{"formula": "Sb2AsS2", "sg": "C2/m", "xc": "rVV10", "computed electronic band gap [eV]": 0.2}
{"formula": "C10H10F4N2Pt", "sg": "C2/m", "xc": "HSE06+D3(BJ)", "volume [A^3/atom]": 10}